[binary-encounter-Bethe (BEB) theory on G0W0 levels//ωB97X-D3(BJ)] gaseous InCl2(NSi2H6), name: dichloro(disilylamido)indium (remark: not checked against measurements): total electron-impact ionization cross section at 12 eV = 0.285 Å², total electron-impact ionization cross section at 15 eV = 3.02 Å², total electron-impact ionization cross section at 20 eV = 8.23 Å², total electron-impact ionization cross section at 30 eV = 15.0 Å², total electron-impact ionization cross section at 50 eV = 20.2 Å², total electron-impact ionization cross section at 70 eV = 21.0 Å²
[HSE06 ΔSCF on r2SCAN geometries] amorphous In-Zn oxide (In:Zn = 5:1), O atom (neighbours In at 2.03 Å (which has 6 O), In at 2.03 Å (6 O), In at 2.10 Å (6 O); 3.63 Å from the defect) at an O vacancy holding one H (charge -1; as H on metal; the missing O was bonded to 3 In; nearest metals In at 1.8 Å, In at 2.1 Å, In at 2.4 Å, In at 3.4 Å and In at 3.6 Å) (remark: not checked against measurements; a learned potential made the glass; it may ionize in a larger cell; metals trap two of the electrons, and in HSE06 such forms are almost never as stable as charge +1; without the cell's charged background, about 0.2 eV higher per unit of positive charge): O 1s BE shift vs. mean O BE of the defect-free film = -0.42 eV
[r2SCAN+rVV10//rev-vdW-DF2] reaction Al(N(CH3)2)3* → Al(N(CH3)2)2* + N(CH3)2* on Al-terminated θ-CuAl2(001) precovered with 1.1 iPr-amd per nm², 1.83 nm² cell, iPr-amd: N,N'-diisopropylacetamidinate (remark: the same calculation in rev-vdW-DF2 missed its lab check on clean surfaces' barriers; the surface itself rearranges): energy barrier for the surface reaction from the adsorbed initial state = 1.26 eV
[r2SCAN on r2SCAN+rVV10 geometries] amorphous Si36O75H6 cell representing SiO2 with one OH per six silicon atoms, one NO molecule, site of lowest insertion energy in one supercell, nearest atom of the unperturbed glass 3.14 Å from its center, tightest contact N–O 2.90 Å (remark: not checked against measurements; the glass is a bond-switching model; the search can miss sites where the gas takes an electron or reacts): energy of solution from the gas phase (negative if energetically favourable) = -0.15 eV
[HSE] θ-Al2O3 in C2/m, Hf on Al's site next to a vacancy of O, charge 0, spin 1/2, on the Al site with 6 O at a mean 1.93 Å and the O site with 3 Al at a mean 1.79 Å, about Cs symmetry, nucleus: O with 3 Al at 1.78 to 1.87 Å, 3.95 Å from the atom with the most spin, mean of 2 alike: ¹⁷O A-tensor eigenvalue of smallest magnitude = 1.21 MHz, oxygen-17 hyperfine interaction tensor eigenvalue with the middle absolute value = -1.24 MHz, principal component of A(¹⁷O) with the largest absolute value = 2.17 MHz, core correction A1c to the ¹⁷O Fermi-contact hyperfine coupling = 0.25 MHz
[HSE06 at r2SCAN's lattice] cubic Sc2O3 in Ia-3, No. 206, (Va_{Sc} + H_{i}) complex, charge 0, C1 symmetry, local vibrational mode: the 3rd highest of 4, mainly a stretch of O-O (remark: its lab check passed, but had no case like this): harmonic frequency ω = 923 cm-1
[rev-vdW-DF2] reaction Al(EtCp)Cl2* → AlCl2* + (EtCp)* on Al-terminated NiAl(100): Al-C bond length in the transition state (breaking bond) = 2.67 Å, imaginary frequency of the transition state (magnitude, rigid slab) = 72 cm-1, net Bader charge on the adsorbate in the activated complex = -2.81 e, ZPVE correction to the forward barrier height = -0.01 eV
[r2SCAN+rVV10] bare Ir(111), C atom (bonded to 3 H and O; one of 4 alike) of intact adsorbed Ti(OMe)4, coverage 0.98 per nm²: C-H bond length (min) = 1.09 Å, maximum bond distance r_max(C–H) = 1.10 Å, carbon–oxygen bond length = 1.41 Å, height h above the top non-H atom of the adsorbate-free slab = 3.9 Å
[PBE0-D3(BJ)/SMD//B3LYP-D4] the aqueous cleavage of the Si-O bond of Si(CH3)(OH)2-OH (a cluster model of a low-k organosilicate) by HF with H3O⁺, 3 further explicit waters, etchant at 1 mol/L, its parts already together, associative path (remark: this method missed its lab check): Gibbs free energy change from the separated reactants to the product complex at 25 °C = -12.5 kJ mol⁻¹
[LAK on r2SCAN geometries] cubic SiC (3C, F-43m) doped with 7.6×10²⁰ cm⁻³ B (1.56% of the Si sites), periodic charge-neutral doping, pristine r2SCAN lattice constants, SOC not included (remark: the same calculation in HSE06 missed its lab check): hole optical effective mass = 0.719 m_e, bare plasma frequency ωp = 1.20 eV
[HSE06-D3(BJ)//r2SCAN+rVV10] Si(100)(2×1) with two Cl atoms per dimer (one on each Si), etch step Cl2(g) → Cl (on the site's neighbour Si and the site's own Sn) + Cl (on the site's own Sn), with the surface's Si-Sn (the named bond) parted (the first reaction of Cl2 near the Sn-Si back bond of (*Si)2SnCl2; once the site has reacted with 1 Cl2; Sn in place of the reacting Si atom), supercell cross-section 1.18 nm² (remark: r2SCAN+rVV10 missed its lab check on barriers; a higher saddle may lie on the way; another bond may react more easily; includes the strain of a crowded layer): activation energy from the adsorbed state = 1.05 eV, transition state energy ETS referenced to the free reactants = 0.81 eV, activation energy of the reverse reaction = 2.85 eV, effective activation energy Ea,eff (greatest rise from any state to any later state) = 1.05 eV
[r2SCAN+rVV10] wurtzite GaN alloyed with In at 8.33% of the cation sites, (0001) film, +2% biaxial strain, Ga44In4N48 SQS cell, homogeneous polarization switching via the h-BN-like structure (remark: this method missed its lab check; real films switch at far lower fields): forward intrinsic coercive field (maximum-slope estimate from the switching path) = 37.5 MV/cm, Ec,int from the path's maximum slope, backward direction = 37.5 MV/cm
[PBEsol on rescaled r2SCAN geometries] MoN in Pnma, B trapped at a vacancy of N, B next to 6 Mo, including the vacancy's formation, B taken from B2H6 with release of H2, removed N referred to the pure element (remark: not checked against measurements; the defect's cell may have distorted, which slightly raises its energy): solution energy E_sol excluding zero-point energy = 1.46 eV, solution energy including r2SCAN zero-point energy = 1.15 eV
[TASK on r2SCAN geometries] heavily doped InGaZnO4 (R3m) in which 1.4×10²¹ tellurium atoms per cm³ replace 11.1% of the gallium atoms, crystal with separate Ga and Zn layers, neutral dopants in a periodic supercell, undoped r2SCAN lattice parameters, Cs site symmetry, without SOC (remark: not checked against measurements; another form is close in energy, and other methods may prefer it): calculated mean energy of the second-lowest majority-spin impurity band in the gap above the valence band edge = 1.72 eV, calculated E_min − E_VBM of the second-lowest majority-spin impurity band in the gap = 1.67 eV, calculated maximum energy of the second-lowest majority-spin in-gap impurity band above the VBM = 1.76 eV, band filling of the second-lowest majority-channel impurity band inside the gap = 100 %, share on Te of the second-lowest majority-spin impurity band in the gap = 51 %, weight of the second-lowest majority-spin in-gap impurity band on the atoms neighboring Te = 32 %
[r2SCAN-D4/SMD//B3LYP-D4] Si-C bond scission of SiF3-CH2F by water in aqueous solution (cluster model of an as-made or plasma-exposed low-k film), neat H₂O, associative path, 3 added explicit H₂O (remark: this method missed its lab check): ΔG of the reactant complex vs. separated reactants (25 °C) = 26.5 kJ mol⁻¹, relative Gibbs energy of TS1 (Si-O bond forming and H transfer, 25 °C, separated reactants taken as zero) = 36.9 kJ mol⁻¹, G(adduct intermediate) − G(separated reactants) at 25 °C = -4.6 kJ mol⁻¹, relative free energy of TS2 at 25 °C (Si-C cleavage and H transfer, separated reactants taken as zero) = 108.6 kJ mol⁻¹, Gibbs free energy change from the separated reactants to the product complex at 25 °C = -101.0 kJ mol⁻¹
[PBEsol on r2SCAN geometries] Ru2Al3 in I4/mmm, Os on Al's site, the lowest of the inequivalent sites (remark: not checked against measurements): dissolution energy of Os with elemental bulk Os and Al as reference states = 2.58 eV
[r2SCAN ΔSCF] monoclinic ZrO2 in P21/c, No. 14, (Ge_{Zr} + N_{O}) complex, charge +3, on the O site with 3 Zr at 2.05 to 2.16 Å, atom: Ge with 4 O at 1.82 to 1.90 Å and 1 N at 1.89 Å, part of the defect (remark: such values missed their lab check): Ge 2p binding energy minus that of germanium substituting for zirconium in charge state 0 = 0.67 eV, initial-state component of the Ge 2p XPS chemical shift, referenced to germanium substituting for zirconium in the 0 charge state = 0.76 eV, core-hole screening contribution to the Ge 2p binding-energy shift with respect to substitutional Ge_Zr with charge 0 = -0.09 eV
[r2SCAN on r2SCAN+rVV10 geometries] amorphous HfO2 with 6.7 F per nm², surface O atom (bonded to Hf, and to Mo of the adsorbate; 2.5 Å below the adsorbate-free surface's top heavy atom) beside intact adsorbed MoF6, coverage 0.84 per nm² (remark: one small patch, and a learned potential made the glass; the surface is metastable, as it has a lower form; a bond of the surface opens): O Bader charge (ground state) = -0.97 e
[r²SCAN] In-Ga-Zn oxide (amorphous, 5:1:6 metal atomic ratio), O atom (bonded to 3 In; 2.92 Å from the defect) at an O vacancy (charge +2; the missing O was bonded to 3 In and 1 Ga; nearest metals In at 2.4 Å, In at 2.5 Å, Ga at 2.6 Å, In at 2.8 Å and Zn at 3.4 Å) (remark: not checked against measurements; a learned potential made the glass; without the cell's charged background, about 0.2 eV higher per unit of positive charge; with the core hole its sign may differ): O 1s binding energy shift without final-state effects, relative to the O average in the defect-free film = -0.36 eV, initial-state chemical shift of the O 1s XPS binding energy from the same atom's defect-free value = 0.29 eV
[r²SCAN] 4H-SiC, (Cl_{C} + Ti_{Si}) complex, 4H polytype, charge +3, on the C site with 4 Si at 1.89 Å and the Si site with 4 C at 1.88 to 1.89 Å, atom: Cl with 3 Si at 2.29 to 2.30 Å and 1 Ti at 2.53 Å, part of the defect: net Bader charge on Cl in the ground state = -0.88 e
[r2SCAN+rVV10//rev-vdW-DF2] bond scission Si3H8* → SiH3SiHSiH3* + H* on Ru/Si-terminated CsCl-structure RuSi(110) bearing 3.1 coadsorbed PF3 per nm², cell cross-section 0.97 nm^2 (remark: not checked against measurements; an adsorbate has partly split; it may split as it lands; an adsorbed state may be short-lived): reaction energy with each species adsorbed separately = -0.15 eV
[r²SCAN] cubic NaCl in Fm-3m, No. 225, cleavage on the (100) plane, cleavage across an interplanar gap of 2.80 Å, exposing Na and Cl atoms on each side: decohesion energy without relaxation at a separation of 0.39 Å beyond the equilibrium interplanar spacing = 0.091 J/m2
[rev-vdW-DF2] reaction Zr(N(CH3)2)4* → Zr(N(CH3)2)3* + N(CH3)2* on Al-terminated D023-ZrAl3(110) (remark: this method puts whole depositions too far uphill): reaction energy with each species adsorbed separately = -1.14 eV
[r2SCAN with a full core hole] In-Ga-Zn oxide (amorphous, 1:3:2 metal atomic ratio), O atom (neighbours Ga at 1.94 Å (which has 4 O), Zn at 1.98 Å (4 O), Ga at 1.99 Å (6 O); 2.19 Å from the defect) at an O vacancy (charge 0; the missing O was bonded to 3 Ga; nearest metals Ga at 1.6 Å, Ga at 2.5 Å, Zn at 2.6 Å, Ga at 2.6 Å and Ga at 3.3 Å), convolved with a 1 eV broadening function, energies calibrated on the observed peak of ZnO (remark: such values missed their lab check; a learned potential made the glass): O K-edge absorption threshold (taken at a cross-section of 0.25 Mb) = 531.85 eV, O K-edge XAS centroid (528–548 eV) = 538.51 eV, O K-edge XAS peak position (1st of 3 peaks) = 533.9 eV, O K-edge absorption peak energy (2nd of 3 peaks) = 536.4 eV, O K-edge absorption peak energy (3rd of 3 peaks) = 540.3 eV
[r²SCAN] In-Ga-Zn oxide (amorphous, 2:1:1 metal atomic ratio), O atom (bonded to 2 In and 2 Zn; 3.98 Å from the defect) at interstitial H (charge -1; as a hydroxyl; nearest metals Ga at 2.4 Å, In at 2.5 Å, Ga at 2.7 Å, Zn at 2.7 Å and In at 2.7 Å) (remark: such values missed their lab check; a learned potential made the glass; metals trap two of the electrons, and in HSE06 such forms are almost never as stable as charge +1; includes a lasting rearrangement of the glass): electric quadrupole coupling constant C_Q of the O-17 nucleus = -1.90 MHz, electric field gradient asymmetry parameter = 0.71
[HSE06 on r2SCAN geometries] amorphous indium-gallium oxide (1:5 In:Ga), Ga atom (bonded to 4 O; to 5 O without the defect; 2.26 Å from the defect) at an O vacancy (charge +2; the missing O was bonded to 3 Ga; nearest metals Ga at 2.2 Å, Ga at 2.3 Å, Ga at 2.3 Å, Ga at 3.4 Å and In at 3.4 Å) (remark: such values missed their lab check; a learned potential made the glass): ⁷¹Ga quadrupolar coupling constant C_Q = 17.8 MHz
[PBEsol on r2SCAN geometries] hexagonal TaB2 in P6/mmm, No. 191, Nb diffusing by the vacancy mechanism, on the Ta sublattice, in a pair with one Ta vacancy (remark: not checked against measurements; activation energies built on it missed their lab check): in-plane migration barrier, (001) plane = 6.43 eV, upper bound on the migration barrier for three-dimensional diffusion = 8.76 eV, highest transition-state energy among the impurity hops, referenced to the ground-state impurity–vacancy complex = 6.25 eV
[r2SCAN+rVV10] acetic acid adsorbed on amorphous Si3N4 with 4.3 F and 4.3 NH per nm², coverage 0.86 per nm², intact (remark: one small patch, and a learned potential made the glass; the surface is metastable, as it has a lower form; at best metastable, as a reacted form is lower in r2SCAN+rVV10): slab deformation energy = 0.06 eV, distortion energy of the adsorbate, E_dist,ads = 0.05 eV, interaction energy between the distorted adsorbate and distorted surface = -0.91 eV, ΔEc,nl on adsorption (nonlocal dispersion term) = -0.22 eV
[GGA-PBEsol] a-InGaZnO4 with 6.9 surface OH sites per nm², band of the Si-N stretch of N bonded to two C and Si (mixed with the symmetric N-C stretch of CH3 bonded to N; one mode per cell) at the reacting site before the step O-H* + O-SiMe2(NMe2)* → (O)2SiMe2* + HNMe2 (earlier: SiMe2(NMe2)2 binds at O-H and loses NMe2 as HNMe2), supercell cross-section 1.2 nm² (remark: not checked against measurements; one small patch, and a learned potential made the glass; rough, from few k-points): absolute IR intensity A per cell (E ∥ surface, both directions summed) = 130 km/mol
[ωB97X-D3(BJ)] gaseous Ti(CH3CH(CH3)O)3(NH2NH): electric dipole magnitude = 2.18 D
[r2SCAN+rVV10 on rescaled rev-vdW-DF2 geometries] one As atom filling a single Ti vacancy 0.8 Å beneath the Si/Ti-terminated (210) facet of TiSi, lattice parameters b < c < a, As relaxed off-site (remark: the same calculation in rev-vdW-DF2 missed its lab check on pure metals): E_form(As_Ti) with respect to AsH3(g) − 3/2 H2(g) and solid Ti = 1.91 eV, energy of segregation from the corresponding site 5.1 Å deep to this site (negative if favorable) = -1.74 eV
[HSE] bixbyite dysprosium oxide, Rh at the Dy position, at the 8a Wyckoff position with 6 O nearest neighbours, average distance 2.28 Å (remark: a charge may not be stable): lowest stable charge state = -4 e